First-principles data

a pair of neutral B and Kr atoms in vacuum (lowest-lying state found, classical elastic scattering, repulsive part of the interaction, vs. relative kinetic energy) was studied in scalar-relativistic r2SCAN (remark: not checked against measurements), where its σ$_m$ at 100 eV equals 2.53 Å², its σ$_m$ at 300 eV equals 1.31 Å², its σ$_m$ at 1000 eV equals 0.568 Å² and its σ$_m$ at 3000 eV equals 0.229 Å².
a pair of neutral C and Zr atoms in vacuum (lowest-lying state found, classical elastic scattering, repulsive part of the interaction, vs. relative kinetic energy) was studied in scalar-relativistic r2SCAN (remark: not checked against measurements), where its σ$_m$ at 100 eV equals 2.45 Å², its σ$_m$ at 300 eV equals 1.45 Å², its σ$_m$ at 1000 eV equals 0.668 Å² and its σ$_m$ at 3000 eV equals 0.289 Å².
an isolated neutral Se–Se atom pair (lowest-lying state found, classical elastic scattering, repulsive part of the interaction, vs. relative kinetic energy) was studied in scalar-relativistic r2SCAN (remark: not checked against measurements), where its σ$_m$ at 100 eV equals 4.18 Å², its σ$_m$ at 300 eV equals 2.56 Å², its σ$_m$ at 1000 eV equals 1.41 Å² and its σ$_m$ at 3000 eV equals 0.737 Å².
Within scalar-relativistic MP2, an isolated neutral Ga–Ga atom pair (lowest-lying state found, classical elastic scattering, repulsive part of the interaction, vs. relative kinetic energy) (remark: not checked against measurements) is found to have a σ$_m$ at 100 eV of 3.64 Å² and a σ$_m$ at 300 eV of 2.33 Å².
a pair of neutral Tc and Ru atoms in vacuum (lowest-lying state found, classical elastic scattering, repulsive part of the interaction, vs. relative kinetic energy) was studied in scalar-relativistic ωB97M-V (remark: not checked against measurements), where its σ$_m$ at 100 eV equals 4.38 Å², its σ$_m$ at 300 eV equals 2.98 Å², its σ$_m$ at 1000 eV equals 1.77 Å² and its σ$_m$ at 3000 eV equals 0.955 Å².
Within scalar-relativistic MP2, an isolated pair of neutral Rh and Pd atoms (lowest electronic state found, classical scattering by the repulsive part of the potential, by centre-of-mass energy) (remark: not checked against measurements; less sure, as one determinant describes the pair poorly) is found to have a σ$_m$ at 100 eV of 4.72 Å², a σ$_m$ at 300 eV of 3.10 Å², a σ$_m$ at 1000 eV of 1.82 Å² and a σ$_m$ at 3000 eV of 1.01 Å².
Within scalar-relativistic PBE0, a pair of neutral N and Ba atoms in vacuum (lowest-lying state found, classical elastic scattering, repulsive part of the interaction, vs. relative kinetic energy) (remark: not checked against measurements) is found to have a σ$_m$ at 100 eV of 3.07 Å², a σ$_m$ at 300 eV of 1.83 Å², a σ$_m$ at 1000 eV of 0.872 Å² and a σ$_m$ at 3000 eV of 0.392 Å².
Within scalar-relativistic LDA, a pair of neutral Kr and Rh atoms in vacuum (lowest-lying state found, classical elastic scattering, repulsive part of the interaction, vs. relative kinetic energy) (remark: not checked against measurements) is found to have a σ$_m$ at 100 eV of 4.57 Å², a σ$_m$ at 300 eV of 2.97 Å², a σ$_m$ at 1000 eV of 1.66 Å² and a σ$_m$ at 3000 eV of 0.866 Å².